Simulation summary

monoclinic Ba₃Bi₄Sc₂ (C2/m, monoclinic) / SevenNet-l3i5 (machine-learned potential) / V/N: 37.9 Å³/atom
α-OSn (P4/nmm, tetragonal) / r²SCAN+D3(BJ) / a: 3.795 angstrom / cell length c: 4.784 angstrom [experiment: a = 3.804, c = 4.826 Å (tetragonal PbO (B10) type)]
trigonal NiO₈Re₂ (P3̄m1, trigonal), 2D sheet, 2 layers thick / HISS / harmonic mean of the directional hole effective masses: 2.418 m₀ / maximum local spin moment: 1.785 μB
tetragonal BNi₂ (I4/mcm, tetragonal) / SCAN / DOS within ~0.4 eV of EF: 0.606 states/eV per atom
AlCNb₂ MAX phase, Cr replacing Nb (Cr_{Nb}), 1/16 substitution / r²SCAN+SOC / DOS within ~0.4 eV of EF: 0.388 states/eV per atom
orthorhombic AuPd₈Sn₂ (Immm, orthorhombic), (001) surface, 17.9 Å slab / rev-vdW-DF2 / calculated Eg: 0.00 eV
Ti4Al5 (I4/mmm), (110) surface, 6.1 Å film / HSE06 / WF: 4.50 eV
monoclinic Al₄As₆BiGa₄Sb (Pm, monoclinic) / PBEsol+D3(BJ) (remark: doubtful: it includes the strain energy of another functional's geometry) / mixing enthalpy with respect to R3m Ga₂Al₂As₃Sb and R3m Ga₂Al₂As₃Bi: 0.906 meV/atom
rock-salt CdO, Lu replacing Cd (Lu_{Cd}), Lu doping level: 12.5% / r²SCAN / a: 4.756 angstrom / average distance from the impurity site to the 6 nearest atoms: 2.285 angstrom / change in average atomic volume: 2.031 %
orthorhombic Ge₂Ni₂RhSc₃Si (Amm2, orthorhombic) / PET-OMat-S (machine-learned potential) / V/N: 15.7 Å³/atom
tetragonal AlIrSc₂ (P4/mmm, tetragonal), (110) surface, 4.7 Å slab / r²SCAN / average nearest-neighbor distance ⟨dNN⟩: 2.711 angstrom / distance between the top and bottom atomic planes of the slab: 2.429 angstrom / minimum nearest-neighbour distance: 2.638 angstrom
post-titanite CaGe₂O₅, Si replacing Ge (Si_{Ge}) (5-fold site), 1/8 substitution / PBE0 / calculated widest band gap in the vicinity of the Fermi level: 5.663 eV / calculated highest occupied to lowest unoccupied eigenvalue gap: 5.663 eV
CoI3 (C2/m), sheet, 1 layer / HSE06 (remark: doubtful) / average electron effective mass: 8.21 m₀
tetragonal AuPSr (I4̄m2, tetragonal), (100) surface, 4.3 Å slab / r²SCAN+SOC / WF: 2.68 eV
orthorhombic GeNbTe₄ (Cmc2₁, orthorhombic), 2D sheet, 1L nanosheet / r²SCAN+D3(BJ) / formation energy per atom: -0.18 eV/atom
monoclinic AuCaSrZn₃ (Cm, monoclinic) / r²SCAN / average nearest-neighbor distance around Sr (CN = 16): 3.418 angstrom
orthorhombic BiO₄V, (010) surface, 11.9 Å slab / r²SCAN / CBM depth below vacuum: 4.83 eV
tetragonal AgCuPt₃W (I4/mmm, tetragonal) / OFR2 (remark: doubtful: it includes the strain energy of another functional's geometry) / formation energy per atom: -0.14 eV/atom
tetragonal As₂CuPd₇ (I4/mmm, tetragonal), (100) surface, 4.0 Å slab / PBEsol / surface energy γ: 1.36 J m-2
TiNb2Mo4Al (R-3m), (10-10) surface, 5.2 Å film / r²SCAN / average nearest-neighbor distance ⟨dNN⟩: 2.519 angstrom / distance between the top and bottom atomic planes of the slab: 4.160 angstrom / minimum nearest-neighbour distance: 2.379 angstrom
Ga3B3NAs5 (P2), neutral As vacancy (site 1 of 3), 24-atom cell, from the pure elements / HSE06 / formation enthalpy: 1.05 eV
hexagonal MnSn₂Zr₆ (P6̄2m, hexagonal), neutral antisite Mn on the Sn sublattice (Mn_{Sn}), simulation box of 27 atoms / PBEsol / DOS within ~0.4 eV of EF: 1.129 states/eV per atom / spin polarisation of the electronic states near the Fermi level: 1.19 % / total spin moment ms of the cell: 2.574 μB / maximum local spin moment: 3.159 μB
Zn2SiO4 (I-42m), (101) surface, 4.0 Å film / HSE12 / calculated Eg: 5.02 eV [experiment: bulk Zn2SiO4 (willemite, R-3): band gap 5.4 eV]
monoclinic Ge₃NiPd₂Si (Cm, monoclinic) / MACE-MPA-0 (machine-learned potential) / polycrystalline shear modulus in the Voigt-Reuss-Hill approximation: 30.05 GPa / modulus of elasticity (Hill average): 82.67 GPa / highest Γ-point phonon frequency of the simulation cell: 317.2 cm^-1 / mixing enthalpy with respect to R3̄m Pd₂NiGe₄ and R3̄m Pd₂NiSi₄: 1.858 meV/atom / ν_VRH: 0.376 / longitudinal wave speed cL in a polycrystal: 4.465 km/s
tetragonal PtRh (I4₁/amd, tetragonal), (110) surface, 8.2 Å slab / PBEsol / calculated Eg: 0.00 eV
monoclinic MgNa₂Se₄Zr (P2/m, monoclinic), neutral vacancy on the Zr sublattice (V_{Zr}), 32-atom host supercell, chemical potentials taken from the elemental phases / r²SCAN / formation enthalpy: 8.62 eV
Hg2NBr (P63/mmc), S substituting for Br (11-fold site), 1 in 8 / LDA / total spin moment ms of the cell: 1 μB / maximum local spin moment: 0.869 μB
rhombohedral KScSe₂ (R3̄m, rhombohedral), (112̄0) surface, 9.9 Å slab / r²SCAN / surface energy γ: 0.57 J m-2
La2AgAl7 (P4mm), neutral Ag vacancy, 40-atom cell, from the pure elements / r²SCAN / formation enthalpy: 1.24 eV
orthorhombic AuCaSr₂ (Pnma, orthorhombic), (001) surface, 10.7 Å slab / HSE06 / calculated Eg: 0.00 eV
tetragonal Ca₂LaNi (P4mm, tetragonal) / r²SCAN / formation energy per atom: -0.06 eV/atom
monoclinic Ga₂PtY₂ (C2/m, monoclinic) / PET-OMAD-S (machine-learned potential) / formation energy per atom: -0.94 eV/atom